{"formula": "Ca2VIr3", "sg": "P63/mmc", "case": "(10-10) surface, 4.7 Å film", "xc": "r2SCAN+SOC", "remark": "doubtful: it includes the strain energy of another functional's geometry", "surface energy [J/m²]": 1.57}
{"formula": "rutile molybdenum dioxide", "case": "(101) face, film thickness 5.2 Å", "xc": "r²SCAN", "surface energy [J/m²]": 1.22}
{"formula": "Zn5SSe2Te2", "sg": "I-4m2", "case": "(100) surface, 6.1 Å film", "xc": "PET-OMAD-S (machine-learned potential)", "surface energy [J/m²]": 0.38}
{"formula": "GaAl2P2Sb", "sg": "I-4m2", "case": "(100) face, film thickness 4.0 Å", "xc": "WC", "remark": "doubtful: it includes the strain energy of another functional's geometry", "surface energy [J/m²]": 0.63}
{"formula": "Ru5Ir", "sg": "P-62m", "case": "(10-10) surface, 12.1 Å film", "xc": "HSE06", "remark": "doubtful: it includes the strain energy of another functional's geometry", "surface energy [J/m²]": 3.92}
{"formula": "Ag8Al3", "sg": "C2/m", "case": "(100) face, film thickness 8.8 Å", "xc": "PBEsol", "surface energy [J/m²]": 1.30}
{"formula": "Ru2CoNiAl4", "sg": "I4/mmm", "case": "(100) face, film thickness 10.4 Å", "xc": "PBEsol", "surface energy [J/m²]": 2.32}
{"formula": "Pd2TeSe6", "sg": "P-31m", "case": "(11-20) face, film thickness 13.4 Å", "xc": "PBEsol", "surface energy [J/m²]": 0.38}
{"formula": "MgTiN2", "sg": "R-3m", "case": "(10-10) face, film thickness 3.5 Å", "xc": "r2SCAN+D3(BJ)", "surface energy [J/m²]": 2.78}
{"formula": "RbHgTlCl6", "sg": "P312", "case": "(11-20) face, film thickness 3.4 Å", "xc": "HSE06", "remark": "doubtful: it includes the strain energy of another functional's geometry", "surface energy [J/m²]": 0.06}
{"formula": "TiMn2Al", "sg": "Fm-3m", "case": "(110) surface, 4.2 Å film", "xc": "PBEsol", "remark": "doubtful", "surface energy [J/m²]": 2.36}
{"formula": "Heusler ScCu2Ga", "sg": "Fm-3m", "case": "(110) face, film thickness 10.8 Å", "xc": "WC", "remark": "doubtful: it includes the strain energy of another functional's geometry", "surface energy [J/m²]": 1.80}
{"formula": "Ta3TiC2Sn2", "sg": "P3m1", "case": "(11-20) face, film thickness 4.8 Å", "xc": "PBEsol", "surface energy [J/m²]": 2.27}
{"formula": "Mn3Fe4Co2Ni", "sg": "Pmmm", "case": "(110) surface, 4.0 Å film", "xc": "MEAM (force field)", "surface energy [J/m²]": 1.80}
{"formula": "Y2Sc2CSb2", "sg": "I4/mmm", "case": "(100) face, film thickness 11.1 Å", "xc": "r²SCAN", "surface energy [J/m²]": 1.12}
{"formula": "Pd4Au4Ag", "sg": "I4/mmm", "case": "(100) surface, 8.4 Å film", "xc": "EAM (force field)", "surface energy [J/m²]": 1.49}
{"formula": "W6Ag", "sg": "R-3", "case": "(10-10) face, film thickness 3.4 Å", "xc": "PET-OMat-S (machine-learned potential)", "surface energy [J/m²]": 2.41}
{"formula": "Mn2Pt5Zn", "sg": "Pbam", "case": "(100) face, film thickness 8.1 Å", "xc": "r²SCAN", "surface energy [J/m²]": 2.12}
{"formula": "MgZn2SSe2", "sg": "I-4m2", "case": "(100) face, film thickness 6.0 Å", "xc": "LDA", "remark": "doubtful: it includes the strain energy of another functional's geometry", "surface energy [J/m²]": 0.58}
{"formula": "Ni2CuSb", "sg": "Fm-3m", "case": "(110) face, film thickness 4.2 Å", "xc": "MS-B86bl", "remark": "doubtful: it includes the strain energy of another functional's geometry", "surface energy [J/m²]": 1.13}
{"formula": "Ta5Ru3", "sg": "P4/mmm", "case": "(110) face, film thickness 9.0 Å", "xc": "r²SCAN", "surface energy [J/m²]": 2.51}
{"formula": "ScTiCu4Al2", "sg": "I4_1/amd", "case": "(110) face, film thickness 8.6 Å", "xc": "HSE06", "remark": "doubtful: it includes the strain energy of another functional's geometry", "surface energy [J/m²]": 1.80}
{"formula": "Cd2SiO4", "sg": "Fddd", "case": "(001) surface, 11.8 Å film", "xc": "MACE-MPA-0 (machine-learned potential)", "surface energy [J/m²]": 0.74}
{"formula": "MgPtPd4", "sg": "Cmmm", "case": "(010) face, film thickness 5.8 Å", "xc": "SOGGA", "remark": "doubtful: it includes the strain energy of another functional's geometry", "surface energy [J/m²]": 1.96}